europium gallium oxide Eu₃GaO₆ [Cmc2₁, No. 36]
functional: DFT-r2SCAN
largest spin moment on one atom: 5.893 μB